At the r²SCAN+rVV10 level, a parallel bilayer of CdI2-type PbBr2 in AbC CaB stacking (stacking written from the bottom layer up, anion sites capitalized) (remark: not checked against measurements) shows an energy difference ΔE from the AbC AbC configuration of 74.34 meV per unit cell and a spacing of the atomic planes bounding the van der Waals gap of 3.854 Å.